Calculated properties

PtPdGeSi in Pm, +3% biaxial strain in the (010) plane by PBEsol => average DOS within approximately ±0.2 eV of the Fermi level 0.271 states/eV per atom, strain energy per atom 11.54 meV/atom, average in-plane normal stress (+ tensile, − compressive) 3.523 GPa
gallium aluminum nitride Ga$_5$AlN$_6$ in Cm by PBEsol => a-axis lattice constant 16.46 angstrom, length of lattice vector b 3.170 angstrom, unit-cell edge length c 5.155 angstrom, ρ 5.674 g cm⁻³, mean nearest-neighbour distance 1.927 angstrom, lattice parameter β (conventional cell) 90.03 degrees
Sc3InN4 in I4/mmm by r2SCAN => cell volume per atom 11.7 Å3/atom
MgCdHgTe3 in P3m1 by PET-OMAD-S (machine-learned potential) => C44 7.80 GPa, ν$_{VRH}$ 0.380, v$_L$ (polycrystal) 2.937 km s⁻¹, transverse elastic wave velocity in the polycrystal 1.291 km s⁻¹, θ$_D$ from the mean sound velocity 133.8 K
silver manganese iron oxide Ag$_3$Mn$_2$FeO$_6$ in P$\bar{3}$m1 by r2SCAN => net magnetic moment μ 0.00 μ_B/atom
VSTe in P3m1, on the lattice of HfSTe by PBE => net magnetic moment μ 0.41 μ_B/atom
copper aluminum titanium oxide CuAlTi$_2$O$_6$ in R3, -3% uniaxial strain along [1-100] by PBE => unit-cell edge length c 13.72 angstrom, ρ 4.710 g cm⁻³, mean nearest-neighbour distance 1.895 angstrom, shortest Al nearest-neighbour distance 1.890 angstrom, longest center-to-vertex distance in the Al coordination polyhedron 2.013 angstrom, average transverse strain 1.040 %
rock salt KF by r2SCAN (remark: doubtful) => hole eff. mass (directional harmonic avg.) 2.894 m_0